DFT results

Calculations on a Ta₂AsP(010) slab [Imm2] (6.7 Å thick film) with DFT-LDA yield a nearest-neighbor distance averaged over all atoms of 2.482 angstrom, a z_max − z_min of the slab's atomic positions of 5.553 angstrom and a smallest interatomic separation of 2.448 angstrom.

With DFT (PBEsol), we obtain for an Al₄NiRu(11-20) slab [R-3m] (6.1 Å thick film) a work function Φ of 4.43 eV.

With PBEsol+D3, we obtain for a Ga₃PAsSb(11-20) slab [P3m1] (4.1 Å thick film) (remark: doubtful: it includes the strain energy of another functional's geometry) a γ_surf of 0.68 J/m².

Calculations on the (110) surface of rock-salt PbTe [Fm-3m] (4.6 Å film) with DFT (PBE) yield a γ_surf of 0.17 J/m².